Calculated properties

Task: estimate the r2SCAN+rVV10 result for LiBaNpTe3 (space group Cmcm).
Answer: average volume of lithium atoms by Bader partitioning 3.8 Å3, average volume of barium atoms by Bader partitioning 29.2 Å3, average volume of neptunium atoms by Bader partitioning 23.8 Å3 and average volume of tellurium atoms by Bader partitioning 47.7 Å3

Q: What does r²SCAN give for Ba4Au2In (space group Cmmm)?
A: The width of the photon-energy range with hyperbolic dispersion is 0.00 eV and the mean interband ε″ (800–2500 nm) is 25.